Calculated properties

monoclinic YScC (P2/m, no. 10), [010] axis strained by +2.4%, remaining dimensions unchanged / MVS / N(E) within ~0.2 eV of E<sub>F</sub>: 0.607 states/eV per atom
hexagonal Mg<sub>4</sub>Pt<sub>2</sub>GaGe (P-6m2, no. 187) / WC / N(E) within ~0.2 eV of E<sub>F</sub>: 0.163 states/eV per atom
hexagonal YZrSnC (P-6m2, no. 187), lattice parameters set to ScZrSnC values / r2SCAN+SOC / N(E) within ~0.2 eV of E<sub>F</sub>: 0.274 states/eV per atom
A15 V<sub>3</sub>Au, biaxially strained by +1.6% in the (110) plane, cell otherwise fixed / hybrid DFT (HSE06) / N(E) within ~0.2 eV of E<sub>F</sub>: 0.768 states/eV per atom / elastic strain energy: 10.80 meV per atom / average in-plane stress (tensile positive): 7.419 GPa
monoclinic NiAl<sub>5</sub> (C2/m, no. 12) / MS2 / N(E) within ~0.2 eV of E<sub>F</sub>: 0.375 states/eV per atom
trigonal Nb<sub>2</sub>W<sub>4</sub>Mo<sub>3</sub> (P-3m1, no. 164) / DFT (r2SCAN) / N(E) within ~0.2 eV of E<sub>F</sub>: 0.441 states/eV per atom
TaV<sub>2</sub> Laves phase (Fd-3m, no. 227), -1.6% biaxial strain parallel to (111) / HISS / N(E) within ~0.2 eV of E<sub>F</sub>: 0.943 states/eV per atom / elastic strain energy: 2.742 meV per atom / average in-plane stress (tensile positive): -3.059 GPa
monoclinic Re2S3Se (Pm) / DFT-LDA / N(E) within ~0.2 eV of E<sub>F</sub>: 0.264 states/eV per atom
tetragonal TaNi<sub>6</sub>Sn (P4/mmm, no. 123), -2% biaxial strain parallel to (110) / EV93 / N(E) within ~0.2 eV of E<sub>F</sub>: 0.553 states/eV per atom
tetragonal YIn<sub>3</sub> (I4/mmm, no. 139) / DFT-LDA / N(E) within ~0.2 eV of E<sub>F</sub>: 0.522 states/eV per atom / average electron speed at the Fermi level: 7.246 10⁵ m/s
AlB2-type CaSi2 (P6/mmm), at 10 GPa / HISS / N(E) within ~0.2 eV of E<sub>F</sub>: 0.376 states/eV per atom / average electron speed at the Fermi level: 6.721 10⁵ m/s
monoclinic ordered Zr<sub>1.5</sub>Ti<sub>0.5</sub>PTe<sub>2</sub> (Pm, no. 6), lattice parameters set to Zr<sub>3</sub>TiP<sub>2</sub>Se<sub>4</sub> values / sX-LDA / N(E) within ~0.2 eV of E<sub>F</sub>: 0.344 states/eV per atom
orthorhombic BaAgO<sub>2</sub> (Cmcm, no. 63), lattice parameters set to BaRhO<sub>2</sub> values / r2SCAN+D3(BJ) / N(E) within ~0.2 eV of E<sub>F</sub>: 0.584 states/eV per atom
tetragonal TiZn<sub>2</sub>Si (P4/mmm, no. 123) / SOGGA / N(E) within ~0.2 eV of E<sub>F</sub>: 0.296 states/eV per atom / average electron speed at the Fermi level: 6.345 10⁵ m/s / Voigt–Reuss–Hill shear modulus: 86.58 GPa / modulus of elasticity (Hill average): 214.2 GPa / elastic stiffness constant C<sub>11</sub>: 246.9 GPa / elastic stiffness constant C<sub>12</sub>: 88.32 GPa
cubic Sc<sub>4</sub>As<sub>3</sub>Se (Pm-3m, no. 221) / DFT (r2SCAN) / N(E) within ~0.2 eV of E<sub>F</sub>: 0.221 states/eV per atom / Voigt–Reuss–Hill shear modulus: 62.57 GPa / modulus of elasticity (Hill average): 153.2 GPa / elastic stiffness constant C<sub>11</sub>: 207.6 GPa / elastic stiffness constant C<sub>12</sub>: 35.37 GPa / elastic stiffness constant C<sub>44</sub>: 50.41 GPa
hexagonal Zr<sub>3</sub>Ti<sub>3</sub>Ge<sub>2</sub>As (P-62m, no. 189), +1% biaxial strain parallel to (0001) / DFT-LDA / N(E) within ~0.2 eV of E<sub>F</sub>: 0.391 states/eV per atom
rhombohedral ordered BaGa<sub>0.5</sub>Al<sub>0.5</sub> (R3m, no. 160) / HISS / N(E) within ~0.2 eV of E<sub>F</sub>: 0.352 states/eV per atom / average electron speed at the Fermi level: 3.525 10⁵ m/s
Hf4SeS (P-6m2) / hybrid DFT (HSE06) / N(E) within ~0.2 eV of E<sub>F</sub>: 0.340 states/eV per atom
Li3Tl (Fm-3m), +0.5% biaxial strain in the (111) plane / DFT (r2SCAN) / N(E) within ~0.2 eV of E<sub>F</sub>: 0.366 states/eV per atom / average electron speed at the Fermi level: 9.050 10⁵ m/s / elastic strain energy: 0.180 meV per atom / average in-plane stress (tensile positive): 0.305 GPa
monoclinic RhPt<sub>2</sub>Si (C2/m, no. 12) / hybrid DFT (HSE06) / N(E) within ~0.2 eV of E<sub>F</sub>: 0.521 states/eV per atom
trigonal GaAl<sub>2</sub>N<sub>2</sub>P (P3m1, no. 156), uniaxial strain ∥ [11-20]: -0.75% / SCAN / N(E) within ~0.2 eV of E<sub>F</sub>: 0.061 states/eV per atom
tetragonal Mg<sub>6</sub>CuGa (I4/mmm, no. 139) / vdW-DF-cx / N(E) within ~0.2 eV of E<sub>F</sub>: 0.341 states/eV per atom
Sc2Ag3 (I4/mmm) / DFT (PBEsol) / N(E) within ~0.2 eV of E<sub>F</sub>: 0.675 states/eV per atom / Voigt–Reuss–Hill shear modulus: 34.64 GPa / modulus of elasticity (Hill average): 92.99 GPa / elastic stiffness constant C<sub>11</sub>: 118.1 GPa / elastic stiffness constant C<sub>12</sub>: 97.61 GPa / elastic stiffness constant C<sub>13</sub>: 79.34 GPa
tetragonal YMoPb (P4/nmm, no. 129) / DFT (r2SCAN) (remark: doubtful) / N(E) within ~0.2 eV of E<sub>F</sub>: 1.027 states/eV per atom